First-principles data

formula & symmetry & case & method & density of states within about 0.4 eV of the Fermi energy [states/eV per atom] & spin polarization near E_F [%] & total magnetization of the cell [μ_B] & largest local magnetic moment (spin contribution) [μ_B] \\
\hline
MoV3Se8 & #6 & neutral B in an interstitial position (B_{i}), 24-atom supercell & rVV10 & 0.528 & -5.83 & 0.568 & 0.244 \\